Relaxed structures from a DFT study of Sc on Zn's site at the intrinsic stacking fault on (111) in ZnS (F-43m)

They can include metastable forms and reference structures, such as a clean host or a free molecule. Learned potentials proposed many of the starting structures, and made any amorphous part.

A guest at one site (S96ScZn95, charge +1), relaxed in r2SCAN:
192
Lattice="11.4345 -6.6017 0 0 13.2034 0 0 0 24.9151" pbc="T T T"
S 5.717 -3.301 2.322
S 9.531 -3.302 2.325
S 0.001 0 2.326
S 3.811 0 2.326
S 7.623 0 2.322
S 1.906 3.3 2.326
S 5.716 3.3 2.325
S 9.529 3.301 2.322
S 0 6.601 2.322
S 3.811 6.601 2.322
S 7.624 6.602 2.322
S 1.906 9.905 2.325
Zn 7.623 -4.401 3.089
Zn 1.906 -1.099 3.095
Zn 5.718 -1.101 3.091
Zn 9.528 -1.1 3.089
Zn 0.001 2.2 3.095
Zn 3.81 2.2 3.095
Zn 7.624 2.201 3.089
Zn 1.906 5.502 3.091
Zn 5.718 5.502 3.089
Zn 9.528 5.501 3.091
Zn 0 8.801 3.089
Zn 3.812 8.801 3.089
S 7.621 -4.399 5.428
S 1.906 -1.099 5.439
S 5.717 -1.1 5.431
S 9.526 -1.099 5.428
S 0.001 2.2 5.439
S 3.81 2.2 5.439
S 7.626 2.203 5.428
S 1.906 5.501 5.431
S 5.72 5.503 5.428
S 9.529 5.502 5.432
S 0.001 8.799 5.428
S 3.811 8.799 5.428
Zn 7.623 -2.201 6.196
Zn 11.43 -2.196 6.189
Zn 1.906 1.1 6.201
Zn 5.723 1.102 6.188
Zn 9.529 1.1 6.194
Zn 3.816 4.406 6.189
Zn 7.623 4.401 6.196
Zn 11.433 4.395 6.188
Zn 1.906 7.702 6.196
Zn 5.717 7.702 6.194
Zn 9.523 7.703 6.189
Zn 3.814 10.997 6.188
S 7.622 -2.2 8.54
S 11.423 -2.192 8.535
S 5.731 1.106 8.535
S 9.529 1.1 8.536
S 3.824 4.41 8.535
S 7.624 4.402 8.54
S 1.906 7.701 8.54
S 5.718 7.702 8.536
S 9.516 7.708 8.535
S -0.001 10.988 8.535
S 3.813 10.988 8.535
S 1.906 1.1 8.57
Zn 9.523 -3.297 9.315
Zn 3.842 -0.017 9.253
Zn 7.632 -0.003 9.313
Zn 11.433 0.009 9.313
Zn 1.906 3.336 9.253
Zn 5.724 3.304 9.315
Zn 9.522 3.295 9.313
Zn 3.814 6.61 9.313
Zn 7.615 6.599 9.313
Zn 11.405 6.584 9.252
Zn 1.906 9.896 9.314
Zn 5.724 9.897 9.313
S 3.913 -0.059 11.633
S 1.906 3.418 11.633
S 11.334 6.543 11.632
S 9.529 -3.301 11.663
S 7.643 -0.009 11.658
S 11.433 0.022 11.658
S 5.717 3.3 11.663
S 9.511 3.288 11.658
S 3.814 6.623 11.658
S 7.603 6.593 11.658
S 1.906 9.903 11.663
S 5.735 9.89 11.658
Sc 1.906 1.1 12.399
Zn 7.622 -2.2 12.461
Zn 11.379 -2.143 12.472
Zn 5.795 1.12 12.473
Zn 9.529 1.1 12.462
Zn 11.413 4.324 12.473
Zn 7.624 4.402 12.461
Zn 3.868 4.458 12.472
Zn 1.906 7.701 12.461
Zn 5.717 7.702 12.462
Zn 9.453 7.721 12.472
Zn 3.833 10.926 12.473
S 9.522 -5.498 14.795
S 7.622 -2.2 14.792
S 11.428 -2.196 14.795
S 1.906 1.101 14.848
S 5.724 1.104 14.795
S 9.529 1.1 14.792
S 3.818 4.405 14.795
S 7.624 4.402 14.792
S 1.906 7.7 14.792
S 5.717 7.702 14.792
S -0.001 10.996 14.795
S 3.812 10.995 14.795
Zn 9.52 -3.296 15.591
Zn 3.86 -0.027 15.609
Zn 7.633 -0.004 15.588
Zn 11.433 0.01 15.588
Zn 5.726 3.306 15.591
Zn 9.521 3.295 15.588
Zn 1.906 3.357 15.609
Zn 3.813 6.612 15.588
Zn 7.614 6.598 15.588
Zn 11.387 6.575 15.609
Zn 1.906 9.893 15.591
Zn 5.725 9.896 15.588
S 5.717 -3.301 17.909
S 9.527 -3.3 17.91
S 3.814 -0.002 17.918
S 7.623 0 17.91
S 1.906 3.303 17.917
S 5.719 3.301 17.91
S 9.528 3.3 17.909
S 0 6.602 17.909
S 3.812 6.602 17.909
S 7.622 6.601 17.909
S 11.432 6.6 17.917
S 1.906 9.9 17.91
Zn 11.429 -4.398 18.697
Zn 5.725 -1.105 18.7
Zn 9.529 -1.099 18.696
Zn 3.817 2.203 18.697
Zn 7.624 2.2 18.696
Zn 11.433 2.2 18.696
Zn 1.906 5.51 18.7
Zn 5.717 5.503 18.696
Zn 9.521 5.497 18.7
Zn 3.813 8.801 18.696
Zn 7.622 8.801 18.696
Zn 1.906 12.097 18.697
S 7.623 -4.401 21.02
S 1.906 -1.1 21.021
S 5.718 -1.101 21.023
S 9.529 -1.1 21.02
S 0 2.2 21.02
S 3.811 2.2 21.021
S 7.623 2.2 21.021
S 1.906 5.502 21.023
S 5.717 5.501 21.021
S 9.528 5.501 21.023
S 0 8.802 21.021
S 3.812 8.802 21.021
Zn 9.528 -5.501 21.801
Zn 3.812 -2.201 21.801
Zn 7.624 -2.201 21.801
Zn 1.906 1.1 21.801
Zn 5.718 1.1 21.801
Zn 9.529 1.1 21.8
Zn 0 4.401 21.801
Zn 3.812 4.401 21.801
Zn 7.622 4.4 21.801
Zn 1.906 7.703 21.801
Zn 5.717 7.702 21.8
Zn 0 11.002 21.801
S 9.529 -5.502 24.13
S 3.811 -2.2 24.13
S 7.624 -2.201 24.131
S 1.906 1.1 24.13
S 5.717 1.1 24.13
S 9.529 1.1 24.129
S 0.001 4.401 24.13
S 3.811 4.401 24.13
S 7.622 4.4 24.131
S 1.906 7.703 24.131
S 5.717 7.702 24.129
S 0 11.003 24.13
Zn 5.717 -3.301 24.902
Zn 9.53 -3.302 24.905
Zn 0 0 24.905
Zn 3.811 0 24.905
Zn 7.623 0 24.902
Zn 1.906 3.3 24.905
Zn 5.716 3.3 24.905
Zn 9.529 3.301 24.902
Zn 0 6.602 24.902
Zn 3.811 6.602 24.902
Zn 7.623 6.602 24.902
Zn 1.906 9.904 24.905

A guest at one site (S96ScZn95, charge +1), relaxed in r2SCAN:
192
Lattice="11.4345 -6.6017 0 0 13.2034 0 0 0 24.9151" pbc="T T T"
S 5.712 -3.298 2.316
S 9.528 -3.301 2.318
S 0 0 2.32
S 3.813 0.001 2.318
S 7.623 0 2.321
S 1.907 3.301 2.318
S 5.723 3.304 2.316
S 9.53 3.299 2.318
S 0 6.596 2.316
S 3.812 6.602 2.321
S 7.622 6.603 2.318
S 1.906 9.901 2.318
Zn 7.617 -4.398 3.071
Zn 1.909 -1.102 3.074
Zn 5.718 -1.1 3.085
Zn 9.528 -1.101 3.085
Zn 0 2.204 3.074
Zn 3.818 2.204 3.071
Zn 7.624 2.2 3.085
Zn 1.907 5.501 3.085
Zn 5.718 5.502 3.085
Zn 9.526 5.5 3.074
Zn 0 8.795 3.071
Zn 3.811 8.802 3.085
S 7.608 -4.392 5.416
S 1.91 -1.103 5.426
S 5.715 -1.099 5.428
S 9.529 -1.103 5.428
S 0 2.205 5.426
S 3.828 2.209 5.416
S 7.626 2.201 5.428
S 1.907 5.499 5.428
S 5.72 5.503 5.428
S 9.525 5.499 5.426
S 0 8.784 5.416
S 3.809 8.803 5.428
Zn 9.511 -5.491 6.129
Zn 1.924 1.111 6.129
Zn 0 10.982 6.128
Zn 3.82 -2.205 6.198
Zn 7.621 -2.194 6.196
Zn 5.724 1.098 6.196
Zn 9.524 1.095 6.196
Zn 0 4.41 6.198
Zn 3.814 4.408 6.196
Zn 7.615 4.396 6.198
Zn 1.911 7.697 6.196
Zn 5.711 7.7 6.196
S 9.444 -5.453 8.509
S 3.812 -2.201 8.543
S 7.607 -2.191 8.537
S 1.991 1.149 8.509
S 5.734 1.109 8.537
S 9.528 1.081 8.537
S 0 4.401 8.543
S 3.828 4.411 8.537
S 7.623 4.401 8.543
S 1.907 7.683 8.537
S 5.701 7.711 8.537
S 0 10.905 8.509
Zn 5.718 -3.301 9.34
Zn 9.509 -3.231 9.347
Sc 0 0 9.333
Zn 3.882 -0.018 9.347
Zn 7.623 0 9.337
Zn 9.479 3.248 9.347
Zn 5.717 3.3 9.34
Zn 1.926 3.371 9.347
Zn 0.001 6.602 9.34
Zn 3.812 6.601 9.337
Zn 7.552 6.584 9.347
Zn 1.956 9.85 9.347
S 5.718 -3.301 11.671
S 9.528 -3.295 11.673
S 3.818 -0.003 11.672
S 7.623 0 11.668
S 1.907 3.307 11.672
S 5.717 3.3 11.671
S 9.524 3.297 11.673
S 0.001 6.602 11.671
S 3.812 6.602 11.668
S 7.618 6.599 11.673
S 1.911 9.899 11.672
S 0.001 0 11.77
Zn 9.473 -5.469 12.504
Zn 3.819 -2.205 12.475
Zn 7.615 -2.194 12.47
Zn 1.963 1.133 12.505
Zn 5.727 1.103 12.47
Zn 9.527 1.09 12.47
Zn 0 4.409 12.475
Zn 3.82 4.408 12.47
Zn 7.616 4.397 12.475
Zn 1.908 7.692 12.47
Zn 5.708 7.705 12.47
Zn 0.001 10.937 12.505
S 9.523 -5.498 14.813
S 3.812 -2.201 14.798
S 7.622 -2.2 14.796
S 1.912 1.103 14.814
S 5.719 1.101 14.795
S 9.529 1.099 14.795
S 0 4.401 14.798
S 3.813 4.402 14.795
S 7.623 4.401 14.798
S 1.906 7.701 14.795
S 5.716 7.702 14.796
S 0 10.996 14.814
Zn 5.719 -3.302 15.584
Zn 9.527 -3.291 15.591
Zn 0 0 15.586
Zn 3.822 -0.003 15.591
Zn 7.623 0 15.583
Zn 1.908 3.311 15.591
Zn 5.716 3.3 15.584
Zn 9.522 3.294 15.591
Zn 0 6.603 15.584
Zn 3.812 6.602 15.583
Zn 7.614 6.598 15.591
Zn 1.914 9.896 15.591
S 5.718 -3.301 17.908
S 9.529 -3.3 17.913
S 0 0 17.908
S 3.813 0 17.913
S 7.623 0 17.908
S 1.907 3.302 17.913
S 5.717 3.301 17.908
S 9.528 3.3 17.913
S 0 6.602 17.908
S 3.812 6.602 17.908
S 7.622 6.601 17.913
S 1.907 9.901 17.913
Zn 7.622 -4.401 18.69
Zn 1.907 -1.101 18.689
Zn 5.72 -1.102 18.69
Zn 9.529 -1.098 18.69
Zn 0 2.201 18.689
Zn 3.813 2.201 18.69
Zn 7.621 2.199 18.69
Zn 1.906 5.504 18.69
Zn 5.715 5.5 18.69
Zn 9.529 5.501 18.689
Zn 0 8.801 18.69
Zn 3.814 8.801 18.69
S 7.623 -4.401 21.019
S 1.906 -1.1 21.018
S 5.718 -1.101 21.018
S 9.529 -1.1 21.018
S 0 2.2 21.018
S 3.812 2.201 21.019
S 7.623 2.2 21.018
S 1.906 5.502 21.018
S 5.717 5.501 21.018
S 9.53 5.502 21.018
S 0 8.802 21.019
S 3.812 8.802 21.018
Zn 9.529 -5.502 21.792
Zn 3.812 -2.201 21.79
Zn 7.624 -2.201 21.792
Zn 1.906 1.1 21.792
Zn 5.718 1.1 21.792
Zn 9.529 1.1 21.792
Zn 0 4.401 21.79
Zn 3.812 4.401 21.792
Zn 7.623 4.401 21.79
Zn 1.906 7.702 21.792
Zn 5.718 7.701 21.792
Zn 0 11.003 21.792
S 9.529 -5.502 24.126
S 3.811 -2.2 24.124
S 7.623 -2.2 24.127
S 1.906 1.1 24.126
S 5.718 1.1 24.127
S 9.529 1.1 24.127
S 0 4.4 24.124
S 3.812 4.401 24.127
S 7.624 4.402 24.124
S 1.906 7.701 24.127
S 5.717 7.702 24.127
S 0 11.003 24.126
Zn 5.716 -3.3 24.892
Zn 9.529 -3.301 24.892
Zn 0 0 24.894
Zn 3.812 0 24.892
Zn 7.623 0 24.896
Zn 1.906 3.301 24.892
Zn 5.719 3.302 24.892
Zn 9.529 3.3 24.892
Zn 0 6.6 24.892
Zn 3.812 6.602 24.896
Zn 7.623 6.602 24.892
Zn 1.906 9.902 24.892

A guest at one site (S96ScZn95, charge +1), relaxed in r2SCAN:
192
Lattice="11.4345 -6.6017 0 0 13.2034 0 0 0 24.9151" pbc="T T T"
Zn 5.719 -3.302 -0.002
Zn 9.529 -3.301 -0.002
Zn 0.001 0 -0.002
Zn 3.812 0 -0.002
Zn 1.907 3.301 -0.002
Zn 5.716 3.3 -0.002
Zn 9.529 3.3 -0.002
Zn 0 6.603 -0.002
Zn 7.623 6.602 -0.002
Zn 1.906 9.902 -0.002
S 5.719 -3.302 2.328
S 9.53 -3.302 2.328
S 0 0 2.328
S 3.811 0 2.328
S 7.623 0 2.325
S 1.906 3.3 2.328
S 5.716 3.3 2.328
S 9.529 3.301 2.328
S 0 6.603 2.328
S 3.812 6.601 2.325
S 7.624 6.601 2.328
S 1.906 9.903 2.328
Zn 7.625 -4.402 3.102
Zn 1.906 -1.1 3.103
Zn 5.718 -1.101 3.099
Zn 9.529 -1.1 3.099
Zn 0.001 2.2 3.103
Zn 3.811 2.2 3.102
Zn 7.623 2.2 3.099
Zn 1.906 5.502 3.099
Zn 5.717 5.501 3.099
Zn 9.53 5.502 3.103
Zn 0.001 8.803 3.102
Zn 3.812 8.802 3.099
S 7.625 -4.402 5.438
S 1.906 -1.1 5.439
S 5.718 -1.1 5.433
S 9.529 -1.1 5.433
S 0 2.2 5.439
S 3.81 2.199 5.438
S 7.624 2.2 5.433
S 1.907 5.501 5.433
S 5.717 5.501 5.433
S 9.53 5.502 5.439
S 0 8.804 5.438
S 3.812 8.802 5.433
Zn 9.53 -5.502 6.209
Zn 3.813 -2.202 6.2
Zn 7.623 -2.2 6.201
Zn 1.905 1.1 6.209
Zn 5.718 1.1 6.201
Zn 9.529 1.1 6.201
Zn 0 4.403 6.2
Zn 3.812 4.401 6.201
Zn 7.622 4.4 6.2
Zn 1.906 7.701 6.201
Zn 5.717 7.702 6.201
Zn 0 11.004 6.209
S 3.814 -2.202 8.54
S 7.622 -2.2 8.54
S 5.719 1.101 8.541
S 9.529 1.098 8.54
S 0 4.404 8.54
S 3.814 4.402 8.54
S 7.621 4.4 8.54
S 1.906 7.7 8.54
S 5.716 7.703 8.54
S 9.53 -5.502 8.553
S 1.906 1.1 8.553
S 0.001 11.003 8.553
Zn 5.719 -3.302 9.313
Zn 9.529 -3.294 9.305
Zn 0 0 9.317
Zn 3.819 -0.003 9.305
Zn 7.623 0 9.312
Zn 1.907 3.308 9.305
Zn 5.716 3.3 9.313
Zn 9.523 3.296 9.305
Zn 0 6.603 9.313
Zn 3.812 6.602 9.311
Zn 7.617 6.598 9.305
Zn 1.912 9.898 9.305
S 5.72 -3.302 11.66
S 9.528 -3.285 11.655
S 0 0 11.693
S 3.826 -0.007 11.656
S 7.624 0 11.657
S 1.907 3.316 11.656
S 5.716 3.3 11.66
S 9.516 3.292 11.655
S 0.001 6.604 11.66
S 3.812 6.602 11.657
S 7.61 6.595 11.656
S 1.92 9.894 11.655
Zn 9.499 -5.484 12.373
Zn 3.819 -2.205 12.437
Zn 7.617 -2.195 12.436
Zn 1.937 1.118 12.372
Zn 5.726 1.103 12.436
Zn 9.527 1.092 12.436
Zn 0 4.409 12.436
Zn 3.818 4.407 12.436
Zn 7.617 4.397 12.437
Zn 1.908 7.693 12.436
Zn 5.709 7.704 12.436
Zn 0.001 10.967 12.373
S 9.426 -5.442 14.752
S 3.813 -2.201 14.784
S 7.606 -2.188 14.781
S 5.737 1.109 14.781
S 9.527 1.079 14.781
S 2.009 1.16 14.752
S 0 4.402 14.784
S 3.829 4.413 14.781
S 7.623 4.4 14.784
S 1.908 7.681 14.781
S 5.698 7.71 14.781
S 0 10.883 14.752
Sc 0 0 15.508
Zn 5.719 -3.302 15.578
Zn 9.51 -3.224 15.59
Zn 3.889 -0.022 15.59
Zn 7.624 0 15.58
Zn 9.472 3.245 15.59
Zn 5.716 3.3 15.578
Zn 1.926 3.378 15.59
Zn 0 6.604 15.578
Zn 3.812 6.602 15.58
Zn 7.547 6.58 15.59
Zn 1.963 9.846 15.59
S 5.715 -3.3 17.905
S 9.524 -3.297 17.908
S 3.818 0.002 17.909
S 7.623 0 17.906
S 1.911 3.305 17.908
S 5.72 3.302 17.905
S 9.528 3.294 17.908
S 0 6.599 17.905
S 3.812 6.601 17.906
S 7.617 6.604 17.908
S 1.907 9.896 17.909
S 0 0 17.96
Zn 7.614 -4.396 18.699
Zn 1.952 -1.127 18.722
Zn 5.727 -1.104 18.701
Zn 9.528 -1.091 18.701
Zn 3.821 2.206 18.699
Zn 7.616 2.194 18.701
Zn 0 2.254 18.722
Zn 1.908 5.511 18.701
Zn 5.708 5.498 18.701
Zn 9.482 5.474 18.722
Zn 0 8.791 18.699
Zn 3.819 8.796 18.701
S 7.622 -4.401 21.02
S 1.908 -1.102 21.03
S 5.718 -1.101 21.023
S 9.529 -1.1 21.023
S 0.001 2.203 21.03
S 3.813 2.201 21.02
S 7.623 2.2 21.023
S 1.906 5.502 21.023
S 5.717 5.501 21.023
S 9.527 5.5 21.031
S 0 8.8 21.02
S 3.812 8.802 21.023
Zn 9.523 -5.498 21.809
Zn 3.819 -2.205 21.813
Zn 7.624 -2.2 21.808
Zn 1.912 1.103 21.809
Zn 5.718 1.099 21.808
Zn 9.529 1.1 21.808
Zn 0 4.409 21.813
Zn 3.812 4.402 21.808
Zn 7.616 4.397 21.813
Zn 1.907 7.702 21.808
Zn 5.717 7.701 21.808
Zn 0.001 10.996 21.81
S 9.529 -5.502 24.133
S 3.813 -2.201 24.136
S 7.624 -2.201 24.133
S 1.906 1.1 24.133
S 5.717 1.1 24.133
S 9.529 1.101 24.133
S 0 4.402 24.136
S 3.812 4.401 24.133
S 7.623 4.401 24.136
S 1.906 7.702 24.133
S 5.718 7.702 24.133
S 0 11.003 24.133
Zn 7.623 0 24.911
Zn 3.812 6.602 24.911

A guest at one site (S96ScZn95, charge +1), relaxed in r2SCAN:
192
Lattice="11.4345 -6.6017 0 0 13.2034 0 0 0 24.9151" pbc="T T T"
S 5.715 -3.3 2.316
S 9.513 -3.291 2.304
S 3.815 -0.002 2.314
S 7.621 0.002 2.316
S 1.906 3.306 2.313
S 5.733 3.311 2.304
S 9.531 3.302 2.316
S -0.001 6.6 2.316
S 3.812 6.6 2.316
S 7.625 6.604 2.316
S 11.431 6.6 2.313
S 1.906 9.885 2.304
Zn 11.416 -4.39 3.016
Zn 3.83 2.212 3.016
Zn 1.906 12.082 3.016
Zn 5.725 -1.104 3.085
Zn 9.527 -1.093 3.084
Zn 7.63 2.199 3.084
Zn 11.43 2.196 3.084
Zn 1.906 5.511 3.085
Zn 5.719 5.509 3.084
Zn 9.521 5.497 3.085
Zn 3.817 8.798 3.084
Zn 7.617 8.801 3.084
S 7.607 -4.393 5.426
S 11.348 -4.351 5.396
S 5.719 -1.101 5.43
S 9.514 -1.09 5.426
S 7.639 2.209 5.426
S 3.897 2.251 5.397
S 1.906 5.504 5.43
S 5.732 5.512 5.426
S 9.527 5.501 5.43
S -0.001 8.785 5.426
S 3.813 8.785 5.426
S 1.906 12.005 5.397
Zn 7.625 -2.201 6.223
Zn 11.417 -2.129 6.231
Sc 1.906 1.101 6.213
Zn 5.788 1.08 6.231
Zn 9.529 1.101 6.221
Zn 7.621 4.401 6.223
Zn 11.382 4.351 6.231
Zn 3.829 4.473 6.231
Zn 1.906 7.705 6.223
Zn 5.717 7.702 6.221
Zn 9.458 7.682 6.231
Zn 3.865 10.953 6.231
S 9.529 1.101 8.549
S 5.718 7.702 8.549
S 9.524 -5.499 8.552
S 7.621 -2.199 8.55
S 11.43 -2.197 8.552
S 5.722 1.103 8.552
S 3.816 4.405 8.552
S 7.625 4.403 8.55
S 1.906 7.7 8.55
S 0 10.998 8.552
S 3.812 10.998 8.552
S 1.906 1.101 8.651
Zn 7.633 -0.002 9.349
Zn 11.432 0.01 9.349
Zn 9.522 3.294 9.349
Zn 3.814 6.611 9.349
Zn 7.614 6.599 9.349
Zn 5.725 9.896 9.349
Zn 9.52 -3.296 9.35
Zn 3.867 -0.032 9.384
Zn 5.726 3.306 9.35
Zn 1.906 3.365 9.384
Zn 11.38 6.57 9.384
Zn 1.906 9.893 9.35
S 5.718 -3.301 11.674
S 9.529 -3.301 11.675
S 3.817 -0.003 11.693
S 7.624 0 11.674
S 1.906 3.308 11.693
S 5.717 3.301 11.675
S 9.528 3.3 11.674
S 0 6.603 11.674
S 3.812 6.603 11.674
S 7.622 6.602 11.675
S 11.429 6.599 11.693
S 1.906 9.903 11.675
Zn 9.519 -5.497 12.474
Zn 7.623 -2.2 12.467
Zn 11.426 -2.194 12.474
Zn 1.906 1.101 12.47
Zn 5.727 1.104 12.474
Zn 9.529 1.101 12.467
Zn 3.82 4.408 12.474
Zn 7.624 4.402 12.467
Zn 11.433 4.391 12.474
Zn 1.906 7.702 12.467
Zn 5.717 7.702 12.467
Zn 3.813 10.993 12.474
S 9.528 -5.5 14.8
S 3.811 -2.202 14.8
S 7.623 -2.2 14.795
S 11.433 -2.2 14.8
S 1.906 1.101 14.796
S 5.719 1.102 14.8
S 9.529 1.101 14.795
S 3.813 4.402 14.8
S 7.623 4.402 14.795
S 1.906 7.702 14.795
S 5.717 7.702 14.795
S 0 11.002 14.8
Zn 5.719 -3.302 15.578
Zn 9.527 -3.299 15.58
Zn -0.001 0 15.578
Zn 3.812 0 15.578
Zn 7.625 0 15.578
Zn 1.906 3.302 15.577
Zn 5.719 3.302 15.58
Zn 9.528 3.3 15.578
Zn 0 6.604 15.578
Zn 3.812 6.604 15.578
Zn 7.621 6.602 15.578
Zn 1.906 9.901 15.58
S 5.718 -3.301 17.906
S 9.528 -3.3 17.908
S 0 0.001 17.906
S 3.811 0.001 17.906
S 7.623 0 17.906
S 1.906 3.301 17.906
S 5.718 3.302 17.908
S 9.529 3.301 17.906
S 0 6.603 17.906
S 3.812 6.603 17.906
S 7.623 6.602 17.906
S 1.906 9.902 17.908
Zn 7.623 -4.401 18.68
Zn 1.906 -1.1 18.679
Zn 5.717 -1.1 18.678
Zn 9.529 -1.099 18.68
Zn 0 2.201 18.679
Zn 3.812 2.201 18.679
Zn 7.623 2.201 18.68
Zn 1.906 5.502 18.678
Zn 5.717 5.502 18.68
Zn 9.529 5.502 18.678
Zn 0 8.803 18.68
Zn 3.812 8.803 18.68
S 7.622 -4.401 21.015
S 1.906 -1.1 21.014
S 5.716 -1.099 21.012
S 9.528 -1.099 21.015
S 0 2.201 21.014
S 3.811 2.201 21.014
S 7.624 2.201 21.015
S 1.906 5.501 21.012
S 5.718 5.502 21.015
S 9.53 5.502 21.012
S 0 8.802 21.015
S 3.812 8.802 21.015
Zn 9.528 -5.501 21.78
Zn 3.812 -2.2 21.78
Zn 7.622 -2.199 21.779
Zn 1.906 1.101 21.781
Zn 5.718 1.101 21.78
Zn 9.529 1.101 21.784
Zn 0 4.402 21.78
Zn 3.812 4.402 21.78
Zn 7.625 4.403 21.78
Zn 1.906 7.701 21.779
Zn 5.717 7.702 21.784
Zn 0 11.003 21.78
S 9.528 -5.5 24.121
S 3.811 -2.201 24.121
S 7.618 -2.197 24.119
S 11.433 -2.2 24.121
S 1.906 1.101 24.123
S 5.718 1.102 24.121
S 9.529 1.101 24.124
S 3.813 4.402 24.121
S 7.628 4.405 24.119
S 1.906 7.696 24.119
S 5.717 7.702 24.124
S 0.001 11.002 24.121
Zn 5.717 -3.301 24.888
Zn 9.523 -3.297 24.874
Zn 3.814 -0.001 24.877
Zn 7.623 0.002 24.888
Zn 1.906 3.305 24.876
Zn 5.724 3.305 24.874
Zn 9.53 3.301 24.888
Zn -0.001 6.602 24.888
Zn 3.813 6.602 24.888
Zn 7.623 6.603 24.888
Zn 11.432 6.601 24.877
Zn 1.906 9.896 24.874

A guest at one site (S96ScZn95, charge +1), relaxed in r2SCAN:
192
Lattice="11.4345 -6.6017 0 0 13.2034 0 0 0 24.9151" pbc="T T T"
Zn 9.52 -3.296 0.008
Zn 3.867 -0.032 0.044
Zn 7.633 -0.003 0.008
Zn 11.433 0.01 0.008
Zn 5.726 3.306 0.008
Zn 9.521 3.294 0.008
Zn 1.906 3.366 0.044
Zn 3.814 6.612 0.008
Zn 7.614 6.599 0.008
Zn 11.379 6.57 0.045
Zn 1.906 9.893 0.008
Zn 5.725 9.896 0.008
S 5.718 -3.301 2.33
S 9.528 -3.3 2.329
S 3.817 -0.003 2.35
S 7.624 0 2.33
S 1.906 3.307 2.35
S 5.719 3.302 2.329
S 9.528 3.3 2.33
S 0 6.603 2.33
S 3.812 6.603 2.33
S 7.622 6.601 2.33
S 11.429 6.599 2.35
S 1.906 9.901 2.329
Zn 7.623 -4.402 3.116
Zn 11.428 -4.397 3.122
Zn 5.729 -1.107 3.126
Zn 9.53 -1.099 3.116
Zn 3.819 2.205 3.122
Zn 7.624 2.2 3.116
Zn 1.906 5.514 3.126
Zn 5.717 5.503 3.116
Zn 9.518 5.495 3.126
Zn -0.001 8.802 3.116
Zn 3.813 8.802 3.116
Zn 1.906 12.095 3.122
S 7.624 -4.401 5.441
S 1.906 -1.101 5.444
S 5.72 -1.101 5.447
S 9.53 -1.101 5.441
S 0 2.201 5.445
S 3.812 2.201 5.444
S 7.623 2.2 5.441
S 1.906 5.504 5.447
S 5.717 5.501 5.441
S 9.527 5.5 5.447
S 0 8.803 5.441
S 3.812 8.803 5.441
Zn 9.528 -5.501 6.223
Zn 3.813 -2.202 6.223
Zn 7.626 -2.202 6.223
Zn 1.906 1.1 6.222
Zn 5.719 1.1 6.223
Zn 9.529 1.1 6.22
Zn 0 4.402 6.223
Zn 3.813 4.402 6.223
Zn 7.621 4.4 6.223
Zn 1.906 7.705 6.223
Zn 5.718 7.702 6.22
Zn 0 11.002 6.223
S 9.529 1.1 8.549
S 5.718 7.702 8.549
S 9.529 -5.501 8.551
S 3.812 -2.201 8.551
S 7.624 -2.201 8.552
S 1.906 1.1 8.551
S 5.718 1.1 8.551
S 0 4.401 8.551
S 3.812 4.401 8.551
S 7.623 4.401 8.552
S 1.906 7.703 8.552
S 0.001 11.003 8.551
Zn 5.718 -3.302 9.328
Zn 9.53 -3.301 9.33
Zn 0 0 9.329
Zn 3.812 0 9.329
Zn 7.624 0 9.328
Zn 1.906 3.301 9.329
Zn 5.718 3.301 9.33
Zn 9.529 3.3 9.328
Zn 0 6.602 9.328
Zn 3.813 6.602 9.328
Zn 7.623 6.602 9.328
Zn 1.906 9.903 9.33
S 5.717 -3.302 11.666
S 9.529 -3.301 11.668
S 0.001 0 11.668
S 3.812 0 11.668
S 7.624 0.001 11.666
S 1.906 3.301 11.668
S 5.718 3.301 11.668
S 9.53 3.3 11.666
S 0 6.602 11.666
S 3.813 6.602 11.666
S 7.623 6.602 11.666
S 1.906 9.902 11.668
Zn 9.529 -5.502 12.44
Zn 3.813 -2.201 12.44
Zn 7.622 -2.2 12.439
Zn 1.906 1.1 12.441
Zn 5.718 1.1 12.44
Zn 9.529 1.1 12.443
Zn 0 4.402 12.44
Zn 3.812 4.402 12.44
Zn 7.625 4.402 12.439
Zn 1.906 7.7 12.439
Zn 5.718 7.702 12.443
Zn 0 11.002 12.44
S 9.528 -5.5 14.784
S 7.618 -2.198 14.782
S 1.906 1.1 14.786
S 5.719 1.101 14.784
S 9.529 1.1 14.786
S -0.001 4.401 14.784
S 3.814 4.402 14.784
S 7.629 4.404 14.782
S 1.906 7.696 14.782
S 5.718 7.702 14.786
S 0.001 11.001 14.784
S 3.812 11.001 14.784
Zn 9.523 -3.297 15.538
Zn 3.815 -0.002 15.541
Zn 1.906 3.304 15.541
Zn 5.724 3.305 15.539
Zn 11.432 6.6 15.541
Zn 1.906 9.895 15.538
Zn 5.717 -3.302 15.551
Zn 7.624 0.001 15.551
Zn 9.53 3.3 15.551
Zn -0.001 6.602 15.551
Zn 3.813 6.602 15.551
Zn 7.623 6.603 15.551
S 5.715 -3.3 17.895
S 9.514 -3.292 17.883
S 3.816 -0.002 17.892
S 7.622 0.002 17.895
S 1.906 3.305 17.892
S 5.733 3.31 17.883
S 9.532 3.301 17.895
S 0 6.6 17.895
S 3.813 6.6 17.895
S 7.625 6.604 17.895
S 11.431 6.6 17.892
S 1.906 9.885 17.883
Zn 11.417 -4.39 18.594
Zn 3.831 2.211 18.595
Zn 1.906 12.082 18.595
Zn 5.726 -1.105 18.663
Zn 9.528 -1.094 18.663
Zn 7.63 2.199 18.663
Zn 11.43 2.196 18.663
Zn 1.906 5.511 18.663
Zn 5.719 5.508 18.663
Zn 9.521 5.497 18.663
Zn 3.817 8.798 18.663
Zn 7.617 8.8 18.663
S 7.608 -4.393 21.005
S 11.35 -4.352 20.976
S 5.719 -1.101 21.008
S 9.515 -1.09 21.005
S 3.897 2.25 20.976
S 7.639 2.209 21.005
S 1.906 5.503 21.008
S 5.732 5.511 21.005
S 9.528 5.501 21.008
S -0.001 8.785 21.005
S 3.813 8.785 21.005
S 1.906 12.005 20.976
Zn 7.625 -2.201 21.801
Zn 11.418 -2.13 21.809
Sc 1.906 1.1 21.794
Zn 5.788 1.08 21.809
Zn 9.529 1.1 21.8
Zn 7.622 4.4 21.801
Zn 11.382 4.351 21.81
Zn 3.829 4.473 21.81
Zn 1.906 7.704 21.801
Zn 5.718 7.702 21.8
Zn 9.459 7.682 21.81
Zn 3.864 10.953 21.81
S 9.524 -5.499 24.131
S 7.622 -2.199 24.128
S 11.43 -2.197 24.131
S 5.723 1.102 24.131
S 9.529 1.101 24.128
S 3.816 4.404 24.131
S 7.625 4.402 24.128
S 1.906 7.7 24.128
S 5.718 7.702 24.128
S 0 10.998 24.131
S 3.813 10.997 24.131
S 1.906 1.1 24.233
